DFT results

r2SCAN meta-GGA predicts that interstitial H near the interface of amorphous Hf0.5Zr0.5O2 on amorphous SiO2 (4.5 Å into the amorphous Hf0.5Zr0.5O2 from interface 1, bonded to 1 O at charge +2, bonded to 1 Hf + 1 Zr at charge -2) (remark: one site in one model; a metastable level in HSE06; the H stays a proton, with its electrons on the stack's own atoms; its depth differs with its charge; the same calculation in HSE06 missed its lab check) has a 0/-1 CTL referenced to the VBM of amorphous Hf$_{0.5}$Zr$_{0.5}$O$_2$ of 1.75 eV.